{"compound": "alpha-quartz SiO2", "space_group": "P3221", "system": "interstitial Cu, in the lowest form on its migration path", "method": "HSE06", "remark": "not checked against measurements", "defect relaxation volume in charge state +1 at EF = E_VBM [Å3]": 9.0, "relaxation volume for q = +1, EF at the CBM [Å3]": 25.9}
{"compound": "corundum (Al₂O₃)", "system": "Mo interstitial (Moᵢ), ground-state structure at each charge state q", "method": "DD-r²SCAN", "remark": "not checked against measurements", "defect relaxation volume in charge state +2 at EF = E_VBM [Å3]": 18.9, "relaxation volume for q = +2, EF at the CBM [Å3]": 35.0}
{"compound": "cubic OsAl", "space_group": "Pm-3m, #221", "system": "H diffusing interstitially, at the top of the highest barrier on the 3D diffusion pathway, 3 Os and 2 Al neighboring H", "method": "r2SCAN", "remark": "rough, from a coarse k-mesh", "relaxation volume [Å3]": 2.6}
{"compound": "zinc-blende GaAs", "space_group": "F-43m", "system": "Ti on Ga's site, in its lowest form at each charge", "method": "r2SCAN", "relaxation volume ΔV_rel of the 0 charge state [Å3]": 5.9, "lowest (most negative or least positive) strain derivative of the formation energy among defect orientations, (001) biaxial tension, q = 0 [meV/%]": -41, "largest (most positive or least negative) strain derivative of the formation energy among defect orientations, (001) biaxial tension, q = 0 [meV/%]": -10, "strain derivative of the defect formation energy for uniaxial stress along [110] (tensile strain positive), charge state 0, minimum over defect orientations [meV/%]": -20, "strain derivative of the defect formation energy for uniaxial stress along [110] (tensile strain positive), charge state 0, maximum over defect orientations [meV/%]": -5}
{"compound": "cubic AuAl₂", "space_group": "Fm-3m, #225", "system": "V_Au–F complex, F coordinated by 2 Al", "method": "r2SCAN", "remark": "rough, from a coarse k-mesh", "relaxation volume [Å3]": -0.3}
{"compound": "anatase TiO2", "space_group": "I41/amd", "system": "interstitial Ge, in the lowest form on its migration path", "method": "PBEsol", "remark": "not checked against measurements", "defect relaxation volume in charge state +4 at EF = E_VBM [Å3]": 16.9, "relaxation volume for q = +4, EF at the CBM [Å3]": 12.1}
{"compound": "cuprite Cu₂O", "system": "N substitutional on O (NO), ground-state structure at each charge state q", "method": "HSE06", "remark": "not checked against measurements", "defect relaxation volume in charge state -1 at EF = E_VBM [Å3]": -2.6, "relaxation volume for q = -1, EF at the CBM [Å3]": -6.5, "∂E^f/∂ε_biax, (001) plane, tensile ε > 0, q = -1, EF = VBM [meV/%]": 6, "rate of change of formation energy with axial tensile strain, stress applied along [110] only, charge -1, electron chemical potential at the valence band maximum [meV/%]": 2}
{"compound": "hcp Ru", "space_group": "P6₃/mmc, #194", "system": "Pt at a substitutional site (PtRu)", "method": "PBEsol", "remark": "this method missed its lab check", "relaxation volume [Å3]": 1.5, "strain derivative of the formation energy under tensile biaxial strain in the (001) plane [meV/%]": -39, "dE_f/dε (uniaxial stress ∥ [100], tensile ε > 0) [meV/%]": -14}
{"compound": "cubic Al₃Sc", "space_group": "Pm-3m, #221", "system": "F interstitial (Fᵢ), alternative low-energy site, F coordinated by 2 Al, 1.48 Å from the nearest ideal Al position", "method": "r2SCAN", "remark": "rough, from a coarse k-mesh", "relaxation volume [Å3]": 13.0}
{"compound": "cubic Pt", "space_group": "Fm-3m, #225", "system": "O interstitial (Oᵢ), most stable position, O coordination: 4 Pt", "method": "r2SCAN", "remark": "run without spin, though r2SCAN would give the crystal moments; rough, from a coarse k-mesh", "relaxation volume [Å3]": 13.2}
{"compound": "ferroelectric orthorhombic HfO₂", "system": "vacancy–H defect pair (V_{Hf}–Hᵢ), ground-state structure at each charge state q", "method": "r2SCAN", "remark": "not checked against measurements", "defect relaxation volume in charge state -3 at EF = E_VBM [Å3]": 7.1, "relaxation volume for q = -3, EF at the CBM [Å3]": 1.7, "∂E^f/∂ε_biax, (001) plane, tensile ε > 0, q = -3, EF = VBM [meV/%]": -75, "rate of change of formation energy with axial tensile strain, stress applied along [100] only, charge -3, electron chemical potential at the valence band maximum [meV/%]": 16}
{"compound": "diamond cubic Si", "space_group": "Fd-3m, #227", "system": "Ru interstitial (Ruᵢ), ground-state structure at each charge state q", "method": "r2SCAN", "remark": "the spin is unsure", "defect relaxation volume in charge state +1 at EF = E_VBM [Å3]": 2.2, "relaxation volume for q = +1, EF at the CBM [Å3]": -0.6, "lower bound over defect orientations of the formation energy change per unit tensile biaxial strain in the (001) plane, charge +1, Fermi level at VBM [meV/%]": -35, "(dE_f/dε_∥)_max over orientations, (001) biaxial strain, tension positive, q = +1, EF = E_VBM [meV/%]": 20, "lowest slope of formation energy vs. tensile strain among defect orientations, uniaxial stress along [110], charge +1, Fermi level at the valence band maximum [meV/%]": -17, "max. dE_f/dε over orientations (uniaxial stress ∥ [110], tensile ε > 0, q = +1, EF = E_VBM) [meV/%]": 9}
{"compound": "wurtzite GaN", "space_group": "P63mc", "system": "interstitial Mg, in the lowest form on its migration path", "method": "r2SCAN", "remark": "a rival form or path lies close; not checked against measurements", "defect relaxation volume in charge state +2 at EF = E_VBM [Å3]": 11.5, "relaxation volume for q = +2, EF at the CBM [Å3]": 23.0}
{"compound": "zinc-blende SiGe", "space_group": "F-43m", "system": "Co on Si's site, an ordered alloy, in its lowest form at each charge", "method": "DD-r²SCAN", "remark": "not checked against measurements", "defect relaxation volume in charge state -1 at EF = E_VBM [Å3]": -1.4, "relaxation volume for q = -1, EF at the CBM [Å3]": 1.3, "lower bound over defect orientations of the formation energy change per unit tensile biaxial strain in the (001) plane, charge -1, Fermi level at VBM [meV/%]": -10, "(dE_f/dε_∥)_max over orientations, (001) biaxial strain, tension positive, q = -1, EF = E_VBM [meV/%]": 48, "lowest slope of formation energy vs. tensile strain among defect orientations, uniaxial stress along [110], charge -1, Fermi level at the valence band maximum [meV/%]": -5, "max. dE_f/dε over orientations (uniaxial stress ∥ [110], tensile ε > 0, q = -1, EF = E_VBM) [meV/%]": 23}
{"compound": "zinc-blende InP", "space_group": "F-43m", "system": "vacancy of P, in its lowest form at each charge", "method": "r2SCAN", "defect relaxation volume in charge state -1 at EF = E_VBM [Å3]": -25.1, "relaxation volume for q = -1, EF at the CBM [Å3]": -38.8, "lower bound over defect orientations of the formation energy change per unit tensile biaxial strain in the (001) plane, charge -1, Fermi level at VBM [meV/%]": 20, "(dE_f/dε_∥)_max over orientations, (001) biaxial strain, tension positive, q = -1, EF = E_VBM [meV/%]": 252, "lowest slope of formation energy vs. tensile strain among defect orientations, uniaxial stress along [110], charge -1, Fermi level at the valence band maximum [meV/%]": 10, "max. dE_f/dε over orientations (uniaxial stress ∥ [110], tensile ε > 0, q = -1, EF = E_VBM) [meV/%]": 125}
{"compound": "B2 RuAl", "space_group": "Pm-3m, #221", "system": "Co substitutional on Al (CoAl)", "method": "r2SCAN", "remark": "not checked against measurements", "relaxation volume [Å3]": -1.1, "site-projected magnetic moment at the solute, μ_solute [μ_B]": 2.2, "change in total magnetic moment due to the defect [μ_B]": 4.2, "strain derivative of the formation energy under tensile biaxial strain in the (001) plane [meV/%]": 16, "dE_f/dε (uniaxial stress ∥ [100], tensile ε > 0) [meV/%]": 5}